Simulation summary

| Compound | Symmetry | Theory | Result |
|---|---|---|---|
| CaMgSnAs2 | Cmc2_1 | r2SCAN+rVV10 | density of states effective mass for electrons 0.94 m_0; electron effective density of states (Nc) at 300 K 2.3e+19 cm^-3; energy separation to the next conduction band 0.00 eV; mh 0.66 m_0; mdh* 1.1 m_0; Nv at 300 K 2.8e+19 cm^-3 |
| SrV2O6 | P-31m | DFT-r2SCAN | density of states effective mass for electrons 7.1 m_0; electron effective density of states (Nc) at 300 K 4.7e+20 cm^-3; energy separation to the next conduction band 0.58 eV; mh 1.6 m_0; mdh* 2.0 m_0; Nv at 300 K 6.9e+19 cm^-3 |
| La2MnCdAs2O2 | P-4m2 | DFT-r2SCAN | density of states effective mass for electrons 0.96 m_0; electron effective density of states (Nc) at 300 K 2.4e+19 cm^-3; energy of the next same-spin conduction band above the lowest conduction band 0.27 eV; mh 1.1 m_0; mdh* 5.4 m_0; Nv at 300 K 3.1e+20 cm^-3 |
| HgBeS2 | Cm | DFT-r2SCAN | density of states effective mass for electrons 0.23 m_0; electron effective density of states (Nc) at 300 K 2.9e+18 cm^-3; energy separation to the next conduction band 0.72 eV; mh 0.61 m_0; mdh* 1.2 m_0; Nv at 300 K 3.3e+19 cm^-3 |
| MgMoN2 | P6_3/mmc | DFT-r2SCAN | density of states effective mass for electrons 3.6 m_0; electron effective density of states (Nc) at 300 K 1.7e+20 cm^-3; energy separation to the next conduction band 0.00 eV; mh 0.44 m_0; mdh* 0.49 m_0; Nv at 300 K 8.7e+18 cm^-3 |
| PbUTe2O8 | P21/c | r2SCAN+rVV10 | density of states effective mass for electrons 20 m_0; electron effective density of states (Nc) at 300 K 2.2e+21 cm^-3; energy separation to the next conduction band 0.00 eV; mh 6.3 m_0; mdh* 6.6 m_0; Nv at 300 K 4.2e+20 cm^-3 |
| K2Fe2O(BO3)2 | P321 | r2SCAN+U | density of states effective mass for electrons 28 m_0; electron effective density of states (Nc) at 300 K 3.8e+21 cm^-3; energy of the next same-spin conduction band above the lowest conduction band 0.00 eV; energy offset to the CBM of the other spin channel 0.01 eV; mh 12 m_0; mdh* 8.9 m_0 |
| C10H8CdCl2N2 | C2/c | r2SCAN+rVV10 | density of states effective mass for electrons 4.8 m_0; electron effective density of states (Nc) at 300 K 2.6e+20 cm^-3; energy separation to the next conduction band 0.40 eV; mh 2.7 m_0; mdh* 5.6 m_0; Nv at 300 K 3.3e+20 cm^-3 |
| Fr2NbCl6 | Fm-3m | r2SCAN+rVV10 | density of states effective mass for electrons 9.3 m_0; electron effective density of states (Nc) at 300 K 7.1e+20 cm^-3; energy of the next same-spin conduction band above the lowest conduction band 0.00 eV; energy offset to the CBM of the other spin channel 0.43 eV; mh 16 m_0; mdh* 13 m_0 |
| columbite MgNb2O6 | - | DFT-r2SCAN | density of states effective mass for electrons 7.4 m_0; electron effective density of states (Nc) at 300 K 5e+20 cm^-3; energy separation to the next conduction band 0.00 eV; mh 4.3 m_0; mdh* 4.8 m_0; Nv at 300 K 2.6e+20 cm^-3 |
| Na4LiFeF8 | Cmmm | r2SCAN+U | density of states effective mass for electrons 36 m_0; electron effective density of states (Nc) at 300 K 5.4e+21 cm^-3; energy of the next same-spin conduction band above the lowest conduction band 0.01 eV; energy offset to the CBM of the other spin channel 2.79 eV; mh 12 m_0; mdh* 9.4 m_0 |
| FrSr2IO6 | R3 | DFT-r2SCAN | density of states effective mass for electrons 0.56 m_0; electron effective density of states (Nc) at 300 K 1e+19 cm^-3; energy separation to the next conduction band 2.69 eV; mh 15 m_0; mdh* 20 m_0; Nv at 300 K 2.2e+21 cm^-3 |